Sr2AuCoSi2 (P-4m2) / HSE12s (remark: not the ground state) / density of states within about 0.2 eV of the Fermi energy 0.377 states/eV per atom / electron spin polarization in an energy window around EF 2.15 % / largest on-site spin moment 2.010 μB
Ca2HgO3 (R-3m, No. 166), on the lattice of Cd2HgO3 / SevenNet-0 (machine-learned potential) (remark: without LO-TO splitting) / highest Γ-point phonon frequency 658 cm-1
ZrAgIn2 (P4/mmm, No. 123) / LDA / heat of formation -0.3 eV per atom
CoSc2 (I4/mcm, No. 140) / PBEsol / density of states within about 0.2 eV of the Fermi energy 1.240 states/eV per atom
NaSrP (F-43m, No. 216) / PET-OMAD-S (machine-learned potential) / longitudinal wave velocity of the polycrystalline aggregate 4.095 km s⁻¹ / aggregate shear-wave velocity VS 2.180 km s⁻¹ / ΘD (elastic) 237.6 K
NaGaSiO4 (I-4) / PBEsol / εs 6
CaB2GeO6 (R-3, No. 148) / MACE-MPA-0 (machine-learned potential) (remark: without LO-TO splitting) / highest Γ-point phonon frequency 1181 cm-1
stannite Cu2CdSnTe4, +1.5% uniaxial strain along [100] / r2SCAN+rVV10 / mean atomic volume 30 Å³ per atom
TiWVC3 (P3m1, No. 156) / HSE06 / mean atomic volume 10 Å³ per atom
Y2ScInN4 (P4/mmm) / LDA / softest optical mode frequency at q = 0 (negative if unstable) -173.9 cm-1
HfMoNb2Ge2 (I4mm, No. 107) / r2SCAN / mean atomic volume 17 Å³ per atom
TiTe2 (P63/mmc) / LDA (VWN) / density of states within about 0.2 eV of the Fermi energy 0.834 states/eV per atom
Ru4CoAl5 (P4/mmm, No. 123) / r2SCAN+rVV10 / calculated band-gap energy 0.0 eV
ordered Mg0.5Zn0.5BeS2 (P-42m, No. 111), -1% biaxial strain in the (001) plane / WC / calculated minimum vertical band gap 3.018 eV
Ga2AlAs3 (I-4m2, No. 119), +1% biaxial strain in the (001) plane / r2SCAN / E_strain 1.621 meV per atom / mean in-plane stress σ∥ (positive = tensile) 1.191 GPa
ordered In0.2Ga0.8P0.4As0.6 (R3m, No. 160), +2.4% biaxial strain in the (0001) plane / PBEsol (remark: without LO-TO splitting) / highest Γ-point phonon frequency 358 cm-1